YBiO in P4/nmm was studied in r2SCAN+rVV10, where its density equals 8.15 g/cm³, its energy above competing phases equals 108 meV/atom, its cohesive energy equals 5.63 eV/atom and its states at Fermi level equals 0.16 per eV per atom.